Calculated properties

- cubic CaF6Te (Fm-3m): DFT (PBEsol) bulk modulus 56 GPa
- rhombohedral ordered MgS0.4Se0.2Te0.4 (R3m): PET-OMat-S (machine-learned potential) bulk modulus 42 GPa
- tetragonal CNNbZr (P4/mmm): DFT (PBEsol) bulk modulus 290 GPa
- monoclinic ordered Ga0.8In0.2 (C2/m): PET-OMat-S (machine-learned potential) bulk modulus 44 GPa
- monoclinic lead metaantimonate (C2/m): DFT (PBEsol) bulk modulus 88 GPa
- CaSb2SnO6 (R3): DFT (PBEsol) bulk modulus 37 GPa
- monoclinic Br2HfSe2 (C2/m): PET-OMAD-S+D3(BJ) (machine-learned potential) bulk modulus 30 GPa
- BaLa2O2 (I4/mmm): DFT (PBEsol) bulk modulus 24 GPa